formula; space group; system; method; deformation potential constant E_1 for electrons [eV]
Zn2Ge2SbAs3; C2; -; strained cells' levels (r2SCAN, without spin-orbit coupling); 6.9
Mg2CdZn2Se5; Imm2; -; strained cells' levels (r2SCAN, without spin-orbit coupling); 4.3
Bi2In4S9; P-3c1; -; strained cells' levels (r2SCAN, without spin-orbit coupling); 3.0
CaAl2Sb2O7; R32; -; strained cells' levels (r2SCAN, without spin-orbit coupling); 2.8
Cd2GeSiAs4; I-4; -; strained cells' levels (r2SCAN, without spin-orbit coupling); 7.5
Tl2ThTe3; C2/m; -; strained cells' levels (r2SCAN, without spin-orbit coupling); 1.2
PbCuAsO4; P2/c; temperature: 600, bands: hse06, carriers: electrons, doping: 19; strained cells' levels (r2SCAN, without spin-orbit coupling); 1.9
MgCdZn2Te4; I-4; temperature: 900, bands: hse06, carriers: electrons, doping: 19; strained cells' levels (r2SCAN, without spin-orbit coupling); 5.6
AlSiP; R3m; -; strained cells' levels (r2SCAN, without spin-orbit coupling); 4.7
BaLa2O4; Fd-3m; -; strained cells' levels (r2SCAN, without spin-orbit coupling); 1.4
ilmenite NaBiO3; -; -; strained cells' levels (r2SCAN, without spin-orbit coupling); 3.9
CuAlTe2; I-42d; temperature: 900, bands: hse06, carriers: electrons, doping: 19; strained cells' levels (r2SCAN, without spin-orbit coupling); 5.4